Calculations on W₂RuPt₉ (P4/mmm) with LDA (VWN) yield a density of states within about 0.4 eV of the Fermi energy of 1.169 states/eV per atom.

Calculations on Zr3W2 (I4/mmm) (+1.6% uniaxial strain along [001], other dimensions held) with r2SCAN yield a mean nearest-neighbor separation of 2.859 Å, a minimum first-shell coordination distance d_min of W of 2.833 Å and a distance from tungsten to the furthest atom in its first coordination sphere of 2.963 Å.

Calculations on Cr₂AgCu (P4/mmm) with PBEsol yield a net spin moment of 0.00 μB/atom.

With MS2, we obtain for Lu₂ZnPtO₆ (C2/m) a theoretical electronic band gap of 2.19 eV.

With PBEsol, we obtain for Dy₃Li₃Si₂Ge (P6̄2m) a net spin moment of 1.63 μB/atom.

Calculations on Ag2IrBr6 (Fm-3m) with LDA yield a density of states within about 0.2 eV of the Fermi energy of 0.695 states/eV per atom.

Calculations on Au₂InSn (Pmmn) (starting from the Pmmn structure) with PBEsol yield a density of states within about 0.2 eV of the Fermi energy of 0.324 states/eV per atom.

Calculations on L12 Ni3Sn (Pm-3m) (-1.2% uniaxial strain along [001]) with r2SCAN yield an average Fermi velocity of 1.540 10⁵ m/s, an energy relative to the unstrained structure of 0.962 meV per atom and a stress along the uniaxial loading direction (positive for tension) of -1.986 GPa.

Calculations on NbPt (P4/nmm) (on the lattice of NbCu) with HSE06 (remark: doubtful) yield an average Fermi velocity of 6.750 10⁵ m/s.

Calculations on Al₁₃C₂ (R3̄m) with HSE06 yield a mean atomic volume of 20.6 Å³/atom.

Calculations on ZrS₂ (P6₃mc) with rev-vdW-DF2 yield a second-order elastic constant C13 of 9.73 GPa, a second-order elastic constant C33 of 36.60 GPa, a second-order elastic constant C44 of 6.69 GPa and an isotropic Poisson ratio (VRH) of 0.253.

Calculations on Ag₄Pb (C2/m) with r2SCAN (remark: doubtful: the cells may differ in a second way, such as a distortion that only some of them made, so their differences needn't come from the stated change) yield a density of 10.81 g/cm^3, a mean nearest-neighbor separation of 2.889 Å and a mean distance d_avg of the 12 nearest atoms from the Pb site of 3.141 Å.